First-principles data

When SnNiTh [No. 216] is calculated with r²SCAN, the Th 6d orbital occupancy per atom is 3.0, the band center ε_6d − E$_{VBM}$ of occupied Th states is -2.04 eV, the Th 5f orbital occupancy per atom is 0.5, the band center ε_5f − E$_{VBM}$ of occupied Th states is -1.44 eV, the Ni 3d orbital occupancy per atom is 8.8 and the band center ε_3d − E$_{VBM}$ of occupied Ni states is -1.69 eV.
When Ba$_{5}$TlI$_{4}$ [No. 87] is calculated with r²SCAN+rVV10, the I 5p orbital occupancy per atom is 5.7 and the centroid of the occupied I 5p PDOS (E$_{F}$ = 0) is -5.40 eV.
We ran r²SCAN on ZnLi$_{2}$Na$_{2}$TeO$_{6}$ [No. 5] and found that its hole eff. mass (6° from a) is 4.5 mₑ, its m*$_{h}$,b is 7.7 mₑ and its effective hole mass along a direction tilted 6° from the normal to the a–b plane is 9.2 mₑ.
When LaY3Pd12 [P4/mmm] is calculated with r²SCAN, the unscreened free-electron (Drude) plasma energy is 4.29 eV, the minimum unscreened plasma energy over polarizations is 4.15 eV, the lowest plasmon energy ħω_pl is 1.01 eV, the width of the transparent region above the plasmon frequency is 0.00 eV, the absorptance averaged over the solar spectrum in the opaque limit is 52 % and the T$_{vis}$ of a 10 nm film is 20 %.